First-principles data

aq. Cl2 oxidation of In(OH)2(H2O)-AsH2 (In-As bond, InAs cluster model), reactants plus 3 explicit H2O, etchant conc. 1 M, multistep oxidative route | ωB97M-V/C-PCM//B3LYP-D4 (remark: this method missed its lab check; no saddle was found, so a constrained structure stands in for it; includes the metal's uptake of water; the metal may hold too few waters) | Gibbs energy of the second transition state relative to the separated reactants (As-O forms, 25 °C) -253.6 kJ/mol | Gibbs energy of the third transition state relative to the separated reactants (In-As breaks, 25 °C) -252.7 kJ/mol
the aqueous oxidation of the Ga-As bond of GaCl2(H2O)-AsH2 (a cluster model of GaAs) by Br2, 3 further explicit waters, etchant at 1 mol/L, multistep oxidation | LC-ωPBE-D3(BJ)/SMD//B3LYP-D4 (remark: this method missed its lab check; in ωB97M-V/SMD it lies below a neighboring minimum, so is no barrier from that side; includes the metal's uptake of water; the metal may hold too few waters) | Gibbs energy of the second transition state relative to the separated reactants (Ga-As breaks, 25 °C) -165.2 kJ/mol
HF2⁻-induced Si–Si cleavage of SiH2(SiH3)-SiH3 in water (cluster model for Si), 2 additional explicit water molecules, 1 M etchant, associative mechanism | ωB97M-V/C-PCM//B3LYP-D4 (remark: this method missed its lab check; in ωB97M-V/SMD it lies below a neighboring minimum, so is no barrier from that side) | Gibbs energy of the second transition state relative to the separated reactants (Si-Si breaks, 25 °C) 94.8 kJ/mol
the aqueous cleavage of the Si-O bond of Si(CH3)(OH)2-OSi(OH)3 (a cluster model of a low-k organosilicate) by two HF, 3 further explicit waters, etchant at 1 mol/L, its parts already together, associative path | ωB97M-V/SMD//B3LYP-D4 (remark: this method missed its lab check; in ωB97M-V/SMD it lies below a neighboring minimum, so is no barrier from that side) | Gibbs energy of the second transition state relative to the separated reactants (Si-O breaks and 2 H transfers, 25 °C) 51.6 kJ/mol
Ge–Si bond oxidation by aqueous H2O2/HCl in the GeH(OH)2-SiH3 cluster model of SiGe, +3 explicit H2O, [preassociated etchant] = 1 M, stepwise oxidation | LC-ωPBE-D3(BJ)/SMD//B3LYP-D4 (remark: this method missed its lab check; no saddle was found, so a constrained structure stands in for it) | Gibbs energy of the second transition state relative to the separated reactants (Ge-Si breaks, 25 °C) 82.0 kJ/mol
the aqueous cleavage of the Ge-N bond of GeF3-NH2 (a cluster model of the oxidised surface of a nitride of Ge) by acid hydrolysis with H3O⁺, 3 further explicit waters, etchant at 1 mol/L, associative path | r²SCAN-D4/SMD//B3LYP-D4 (remark: this method missed its lab check; in ωB97M-V/SMD it lies below a neighboring minimum, so is no barrier from that side) | Gibbs energy of the second transition state relative to the separated reactants (H transfer, 25 °C) -5.5 kJ/mol
the aqueous cleavage of the Ge-N bond of GeF3-NH2 (a cluster model of the oxidised surface of a nitride of Ge) by HCl, 3 further explicit waters, etchant at 1 mol/L, its parts already together, associative path | DLPNO-CCSD(T)/CBS//B3LYP-D4 plus ωB97M-V/SMD solvation (remark: this method missed its lab check; in ωB97M-V/SMD it lies below a neighboring minimum, so is no barrier from that side) | Gibbs energy of the second transition state relative to the separated reactants (H transfer, 25 °C) -14.2 kJ/mol
aqueous cleavage of the Si-Si bond of SiH(OH)-SiH2 in the ring SiH(OH)(SiH2)5 (a cluster model of amorphous silicon) by F⁻, 3 additional explicit water molecules, 1 M etchant, associative mechanism | ωB97M-V/C-PCM//B3LYP-D4 (remark: this method missed its lab check; no saddle was found, so a constrained structure stands in for it) | Gibbs energy of the second transition state relative to the separated reactants (Si-Si breaks, 25 °C) 35.7 kJ/mol
the aqueous cleavage of the Ta-O bond of TaO(OH)2-OTaO(OH)2 (a cluster model of Ta2O5) by two HF, 3 further explicit waters, etchant at 1 mol/L, its parts already together, a path on which the metal first binds the new group | r²SCAN-D4/SMD//B3LYP-D4 (remark: this method missed its lab check; includes the metal's uptake of water; the metal may hold too few waters; forms with a further bridge, which can be much lower, were left out) | Gibbs energy of the second transition state relative to the separated reactants (Ta-F forms and H transfer, 25 °C) -101.7 kJ/mol | Gibbs energy of the second intermediate relative to the separated reactants (with the bond whole and a new group other than water on the metal, 25 °C) -169.0 kJ/mol
reaction of H3PO4 with the zirconium silicate model compound Zr(OSiH3)2(OH)-OSiH3 to break the Zr–O bond under aqueous conditions, 3 additional explicit water molecules, 1 M etchant, pathway in which the metal first binds the incoming group | ωB97M-V/C-PCM//B3LYP-D4 (remark: this method missed its lab check; in ωB97M-V/SMD it lies below a neighboring minimum, so is no barrier from that side; includes the metal's uptake of water; the metal may hold too few waters; forms with a further bridge, which can be much lower, were left out) | Gibbs energy of the second transition state relative to the separated reactants (H transfer, 25 °C) -65.8 kJ/mol
water attack on cluster-modeled GaAs (Ga(OH)2(H2O)-AsH2) with Ga-As bond rupture in aqueous solution, without additional explicit water molecules, etchant 1 mol L⁻¹, hydrolysis route | r²SCAN-D4/SMD//B3LYP-D4 (remark: this method missed its lab check; includes the metal's uptake of water; the metal may hold too few waters) | Gibbs energy of the second transition state relative to the separated reactants (Ga-As breaks, 25 °C) 28.2 kJ/mol
aq. Br2 oxidation of Al(OH)2(H2O)-NH2 (Al-N bond, AlN cluster model), reactants plus 3 explicit H2O, etchant conc. 1 M, multistep oxidative route | PBE0-D3(BJ)/SMD//B3LYP-D4 (remark: this method missed its lab check; no saddle was found, so a constrained structure stands in for it; includes the metal's uptake of water; the metal may hold too few waters) | Gibbs energy of the second transition state relative to the separated reactants (Br-Br breaks, 25 °C) 45.6 kJ/mol
water attack on cluster-modeled InP (In(OH)2(H2O)-PH2) with In-P bond rupture in aqueous solution, microsolvated by 3 additional waters, hydrolysis in pure water | ωB97M-V/SMD//B3LYP-D4 (remark: this method missed its lab check; no saddle was found, so a constrained structure stands in for it; includes the metal's uptake of water; the metal may hold too few waters) | Gibbs energy of the second transition state relative to the separated reactants (In-P breaks, 25 °C) 34.0 kJ/mol
Si-H bond oxidation by HO2⁻ in water (Si cluster model SiH(SiH3)F-H), reactants plus 3 explicit H2O, etchant conc. 1 M, multistep oxidative route | ωB97M-V/C-PCM//B3LYP-D4 (remark: this method missed its lab check; probably too high, as this functional overestimates saddles with a long O-O bond) | Gibbs energy of the second transition state relative to the separated reactants (H-O forms, Si-H breaks, O-O breaks and H transfer, 25 °C) 35.9 kJ/mol
solution-phase Si–Cl scission by NH3 (halogen-etched silicon model cluster Si(SiH3)3–Cl, water as solvent), 3 additional explicit water molecules, 1 M etchant, associative mechanism | DLPNO-CCSD(T)/CBS//B3LYP-D4 plus ωB97M-V/SMD solvation (remark: this method missed its lab check; no saddle was found, so a constrained structure stands in for it) | Gibbs energy of the second transition state relative to the separated reactants (Si-Cl breaks, 25 °C) 48.8 kJ/mol
H2F3⁻-induced Si–O bond scission in Si(CH3)(OH)2–OSi(OH)3 (low-k OSG cluster model) in aqueous solution, 3 additional explicit water molecules, 1 M etchant, associative mechanism | ωB97M-V/SMD//B3LYP-D4 (remark: this method missed its lab check; in ωB97M-V/SMD it lies below a neighboring minimum, so is no barrier from that side) | Gibbs energy of the second transition state relative to the separated reactants (H transfer, 25 °C) 46.9 kJ/mol